First-principles data

Within r2SCAN meta-GGA, an O atom (bonded to 2 In and 1 Ga; 3.48 Å from the defect) at interstitial H (charge +1; as a hydroxyl; nearest metals Ga at 2.3 Å, Ga at 2.6 Å, In at 2.7 Å, Zn at 3.2 Å and In at 3.2 Å) in amorphous mixed oxide of indium, gallium and zinc in the atomic proportions 4:1:1 (remark: such values missed their lab check; a learned potential made the glass) is found to have an electric quadrupole coupling constant C_Q of the O-17 nucleus of 5.79 MHz and a quadrupole asymmetry parameter η of 0.34. An O atom (bonded to 1 In and 2 Ga; 3.61 Å from the defect) at interstitial H (charge +1; as a hydroxyl; nearest metals Ga at 2.3 Å, Zn at 2.4 Å, Zn at 2.5 Å, Zn at 2.7 Å and Ga at 2.9 Å) in amorphous In-Ga-Zn oxide (In:Ga:Zn = 1:3:2) was studied in LAK on r2SCAN geometries (remark: such values missed their lab check; a learned potential made the glass; includes a lasting rearrangement of the glass), where its electric quadrupole coupling constant C_Q of the O-17 nucleus equals 4.61 MHz. Within HSE06 on r2SCAN geometries, an O atom (bonded to 1 Ga and 2 Zn; 2.83 Å from the defect) at an O vacancy with one H 2.2 Å away (charge -1; as H on metal; the missing O was bonded to 2 Ga and 1 Zn; the metals nearest to the vacant site are Ga at 1.2 Å, Zn at 1.9 Å, Ga at 2.4 Å, Ga at 2.7 Å and Zn at 3.1 Å) in amorphous Ga-Zn oxide (Ga:Zn = 2:1) (remark: such values missed their lab check; a learned potential made the glass; metals trap two of the electrons) is found to have an electric quadrupole coupling constant C_Q of the O-17 nucleus of 5.68 MHz. Within LAK on r2SCAN geometries, an O atom (bonded to 2 In and 1 Zn at 1.93 to 2.09 Å) in amorphous mixed oxide of indium, gallium and zinc in the atomic proportions 3:1:1 (non-defective cell, melt-quench realization 8) (remark: such values missed their lab check; a learned potential made the glass) is found to have an electric quadrupole coupling constant C_Q of the O-17 nucleus of 3.65 MHz. Within HSE06 on r2SCAN geometries, an O atom (bonded to 1 In and 2 Ga; 2.74 Å from the defect) at an O vacancy holding one H (charge -1; as H on metal; the missing O was bonded to 3 Ga; nearest metals Ga at 1.9 Å, Ga at 2.2 Å, Ga at 2.5 Å, Ga at 2.5 Å and Ga at 2.9 Å) in indium gallium oxide (amorphous, 1 In per 2 Ga) (remark: such values missed their lab check; a learned potential made the glass; metals trap two of the electrons, and in HSE06 such forms are almost never as stable as charge +1; includes a lasting rearrangement of the glass) is found to have an electric quadrupole coupling constant C_Q of the O-17 nucleus of 5.43 MHz. Within HSE06 on r2SCAN geometries, an O atom (bonded to 2 In and 2 Zn; 3.44 Å from the defect) at an O vacancy holding one H (charge -1; as H on metal; the missing O was bonded to 1 In and 2 Zn; nearest metals Zn at 1.6 Å, Zn at 1.8 Å, In at 1.8 Å, Zn at 2.8 Å and In at 2.9 Å) in amorphous mixed oxide of indium, gallium and zinc in the atomic proportions 1:1:4 (remark: such values missed their lab check; a learned potential made the glass; metals trap two of the electrons, and in HSE06 such forms are almost never as stable as charge +1) is found to have an electric quadrupole coupling constant C_Q of the O-17 nucleus of -3.35 MHz. Within LAK on r2SCAN geometries, an O atom (bonded to 2 Ga and 1 Zn; 3.67 Å from the defect) at interstitial H (charge -1; as a hydroxyl; nearest metals Zn at 2.3 Å, Zn at 2.5 Å, Zn at 2.6 Å, Zn at 2.6 Å and Ga at 2.8 Å) in gallium zinc oxide (amorphous, 1 Ga per 1 Zn) (remark: such values missed their lab check; a learned potential made the glass; metals trap two of the electrons) is found to have an electric quadrupole coupling constant C_Q of the O-17 nucleus of 5.09 MHz. An O atom (bonded to 3 Ga; 3.59 Å from the defect) at interstitial H (charge -1; as a hydroxyl; nearest metals Ga at 2.4 Å, Ga at 2.5 Å, Zn at 2.8 Å, Ga at 2.9 Å and Ga at 3.0 Å) in gallium zinc oxide (amorphous, 5 Ga per 1 Zn) was studied in r2SCAN meta-GGA (remark: such values missed their lab check; a learned potential made the glass; metals trap two of the electrons; includes a lasting rearrangement of the glass), where its electric quadrupole coupling constant C_Q of the O-17 nucleus equals 5.66 MHz and its quadrupole asymmetry parameter η equals 0.64.